Simulation summary

compound	space group	functional	shear modulus [GPa]	Young's modulus [GPa]	Poisson ratio	density [g/cm³]	hydrostatic bulk modulus [GPa]	universal anisotropy index
Hf₅Fe₄Ir	#123	r²SCAN	78.6	204	0.30	13.7	168	0.16
TiTaMn₂	#123	r²SCAN	83.7	221	0.32	10.3	201	0.68
SbB₂O₄F	#145	r²SCAN	54.3	132	0.22	4.45	76.5	0.37
BaNiIrO₆	#149	r2SCAN+U	41.6	110	0.33	6.30	103	0.93
HfAu₄Zn	#12	r²SCAN	39.4	108	0.38	16.4	146	2.3
ordered Zr₀.₂₅Ti₀.₇₅N	#221	r²SCAN	183	452	0.23	5.89	282	0.16
K₂PrBr₅	#62	r2SCAN+rVV10	11.8	29.9	0.26	4.07	20.5	0.38
HfPd₆In	#123	r²SCAN	71.6	189	0.32	12.2	174	0.45
Ba3CaRu2O9	P-3m1	r²SCAN	78.6	197	0.25	6.32	132	0.07
MgFeRh	#129	r²SCAN	65.4	159	0.22	6.75	90.3	0.90
SnSi(PO₄)₂	#12	r²SCAN	60.2	150	0.24	3.98	82.4	1.2
NbFeRuPt	#47	r²SCAN	111	289	0.30	12.7	236	0.55
ordered NiSe₀.₅S₀.₅	#35	r²SCAN	21.3	55.5	0.31	5.45	47.4	0.07
Zr₂N₂Se	#194	r²SCAN	76.0	197	0.29	6.27	160	0.10
Y₃MgRhIr₂In₂	#38	r²SCAN	34.7	94.0	0.35	8.87	107	0.66
SrTi11O20	P-1	r2SCAN+U	76.9	197	0.28	4.34	150	0.28